Relaxed structures from a DFT study of In on Ge's site next to P on Ge's site in Ge (Fd-3m); at the measured lattice

They can include metastable forms, forms that only their symmetry keeps from distorting, and reference structures, such as a clean host or a free molecule. Many lattices were held, and may come from another functional. Learned potentials proposed many of the starting structures, and made any amorphous part.

A supercell with the defect (214 Ge, 1 In and 1 P atoms), relaxed in r2SCAN:
216
Lattice="-16.9712 0.0001 0 -0.0001 16.9732 0 0 0 -16.9735" pbc="T T T"
Ge -16.268 0.711 -16.269
Ge -10.605 0.709 -16.278
Ge -4.935 0.708 -16.281
Ge -7.774 3.54 -16.268
Ge -2.12 3.537 -16.265
Ge -16.263 6.361 -16.264
Ge -10.606 6.38 -16.281
Ge -4.95 6.365 -16.265
Ge -13.437 9.19 -16.267
Ge -7.778 9.195 -16.265
Ge -2.124 9.192 -16.265
Ge -16.268 12.019 -16.269
Ge -10.603 12.019 -16.269
Ge -4.954 12.024 -16.264
Ge -13.441 14.846 -16.283
Ge -2.125 14.85 -16.267
Ge -13.436 3.52 -16.25
Ge -7.795 14.852 -16.249
Ge -6.337 2.123 -14.879
Ge -9.192 4.978 -14.879
Ge -3.533 4.952 -14.852
Ge -12.021 7.779 -14.854
Ge -6.363 7.782 -14.852
Ge -0.707 7.777 -14.853
Ge -14.857 10.6 -14.86
Ge -9.193 10.609 -14.85
Ge -3.538 10.609 -14.853
Ge -12.04 13.423 -14.867
Ge -0.715 13.43 -14.86
Ge -14.864 16.247 -14.867
Ge -3.536 16.266 -14.854
Ge -11.994 2.114 -14.835
Ge -0.706 2.121 -14.85
Ge -14.845 4.95 -14.848
Ge -6.365 13.442 -14.848
Ge -9.201 16.293 -14.835
Ge -7.745 0.733 -13.458
Ge -10.581 3.569 -13.458
Ge -13.444 0.668 -13.446
Ge -2.126 0.707 -13.437
Ge -16.247 3.519 -13.435
Ge -4.95 3.538 -13.438
Ge -13.431 6.361 -13.432
Ge -7.777 6.365 -13.438
Ge -2.116 6.359 -13.436
Ge -16.266 9.19 -13.437
Ge -10.607 9.189 -13.437
Ge -4.957 9.199 -13.437
Ge -13.442 12.006 -13.441
Ge -7.796 12.04 -13.435
Ge -2.125 12.02 -13.437
Ge -16.281 14.845 -13.441
Ge -10.647 14.843 -13.446
Ge -4.954 14.856 -13.431
Ge -9.143 2.171 -12.099
P -12.108 16.18 -12.111
Ge -14.83 2.112 -11.996
Ge -3.538 2.122 -12.023
Ge -12.018 4.944 -12.02
Ge -0.697 4.941 -12.022
Ge -6.352 4.963 -12.02
Ge -14.851 7.779 -12.024
Ge -9.192 7.777 -12.023
Ge -3.528 7.787 -12.025
Ge -12.022 10.602 -12.024
Ge -6.374 10.619 -12.022
Ge -0.706 10.609 -12.027
Ge -14.865 13.422 -12.041
Ge -3.537 13.436 -12.024
Ge -9.203 13.457 -11.996
Ge -6.371 16.269 -12.02
Ge -0.714 16.266 -12.024
Ge -16.277 0.708 -10.606
In -10.629 0.685 -10.632
Ge -4.954 0.707 -10.606
Ge -7.771 3.544 -10.626
Ge -2.124 3.535 -10.608
Ge -13.459 3.571 -10.58
Ge -16.282 6.38 -10.607
Ge -10.608 6.361 -10.606
Ge -4.94 6.375 -10.61
Ge -13.438 9.189 -10.606
Ge -7.779 9.191 -10.608
Ge -2.118 9.197 -10.609
Ge -16.269 12.018 -10.604
Ge -10.607 12.01 -10.606
Ge -4.935 12.005 -10.607
Ge -13.443 14.844 -10.648
Ge -7.744 14.828 -10.58
Ge -2.126 14.849 -10.606
Ge -6.377 2.118 -9.198
Ge -0.711 2.128 -9.189
Ge -12.094 2.17 -9.151
Ge -9.197 4.938 -9.198
Ge -14.877 4.979 -9.194
Ge -3.537 4.952 -9.194
Ge -12.021 7.778 -9.194
Ge -6.363 7.778 -9.194
Ge -0.716 7.789 -9.193
Ge -14.847 10.609 -9.195
Ge -9.186 10.605 -9.189
Ge -3.526 10.6 -9.193
Ge -6.336 13.41 -9.194
Ge -0.706 13.44 -9.195
Ge -11.994 13.457 -9.204
Ge -9.144 16.193 -9.15
Ge -14.83 16.294 -9.204
Ge -3.537 16.267 -9.194
Ge -7.771 0.687 -7.771
Ge -2.124 0.706 -7.778
Ge -16.267 3.54 -7.773
Ge -10.627 3.544 -7.771
Ge -4.957 3.53 -7.784
Ge -13.439 6.366 -7.775
Ge -7.785 6.358 -7.784
Ge -2.125 6.365 -7.777
Ge -16.265 9.195 -7.777
Ge -10.608 9.192 -7.778
Ge -4.95 9.191 -7.777
Ge -13.435 12.039 -7.795
Ge -7.775 12.02 -7.774
Ge -2.12 12.022 -7.777
Ge -4.949 14.848 -7.775
Ge -16.248 14.852 -7.795
Ge -13.456 0.733 -7.747
Ge -10.581 14.831 -7.747
Ge -9.196 2.118 -6.38
Ge -3.536 2.123 -6.365
Ge -6.365 4.949 -6.368
Ge -12.017 4.965 -6.353
Ge -0.71 4.954 -6.363
Ge -14.85 7.783 -6.364
Ge -9.191 7.779 -6.365
Ge -3.536 7.779 -6.364
Ge -12.018 10.62 -6.375
Ge -6.361 10.606 -6.363
Ge -0.706 10.61 -6.364
Ge -14.844 13.443 -6.368
Ge -3.533 13.438 -6.364
Ge -12.016 16.271 -6.374
Ge -6.35 16.27 -6.353
Ge -0.696 16.269 -6.375
Ge -14.874 2.122 -6.34
Ge -9.193 13.413 -6.34
Ge -10.606 0.708 -4.953
Ge -7.784 3.53 -4.957
Ge -4.952 6.362 -4.951
Ge -13.437 9.2 -4.955
Ge -16.263 12.024 -4.953
Ge -13.43 14.857 -4.955
Ge -2.116 14.85 -4.955
Ge -16.279 0.709 -4.935
Ge -4.939 0.705 -4.938
Ge -13.439 3.539 -4.949
Ge -2.124 3.537 -4.949
Ge -16.265 6.365 -4.949
Ge -10.61 6.376 -4.938
Ge -7.778 9.191 -4.949
Ge -2.123 9.193 -4.95
Ge -10.606 12.008 -4.935
Ge -4.95 12.022 -4.949
Ge -7.776 14.849 -4.949
Ge -12.02 2.124 -3.54
Ge -6.362 2.124 -3.539
Ge -0.715 2.123 -3.528
Ge -14.849 4.952 -3.535
Ge -9.191 4.952 -3.539
Ge -3.536 4.952 -3.538
Ge -12.022 7.789 -3.529
Ge -6.362 7.779 -3.538
Ge -0.707 7.78 -3.537
Ge -14.849 10.61 -3.539
Ge -9.191 10.6 -3.528
Ge -3.536 10.608 -3.537
Ge -12.021 13.438 -3.539
Ge -6.362 13.438 -3.535
Ge -0.706 13.438 -3.539
Ge -14.85 16.266 -3.539
Ge -9.191 16.267 -3.54
Ge -3.526 16.265 -3.529
Ge -13.437 0.708 -2.125
Ge -7.778 0.706 -2.123
Ge -2.117 0.706 -2.116
Ge -16.265 3.537 -2.12
Ge -10.608 3.537 -2.123
Ge -4.95 3.537 -2.123
Ge -13.437 6.359 -2.115
Ge -7.778 6.365 -2.123
Ge -2.123 6.364 -2.121
Ge -16.265 9.192 -2.122
Ge -10.608 9.199 -2.116
Ge -4.951 9.193 -2.121
Ge -13.437 12.021 -2.125
Ge -7.778 12.022 -2.119
Ge -2.123 12.022 -2.122
Ge -4.956 14.85 -2.115
Ge -16.266 14.851 -2.125
Ge -10.607 14.851 -2.125
Ge -14.847 2.122 -0.709
Ge -9.185 2.129 -0.713
Ge -3.526 2.124 -0.717
Ge -12.018 4.943 -0.699
Ge -6.361 4.954 -0.711
Ge -0.706 4.952 -0.707
Ge -14.85 7.778 -0.708
Ge -9.191 7.789 -0.716
Ge -3.536 7.78 -0.708
Ge -12.024 10.611 -0.707
Ge -6.363 10.61 -0.707
Ge -0.709 10.607 -0.71
Ge -14.856 13.431 -0.717
Ge -9.193 13.44 -0.708
Ge -3.537 13.437 -0.708
Ge -12.02 16.267 -0.714
Ge -6.372 16.269 -0.698
Ge -0.705 16.263 -0.707
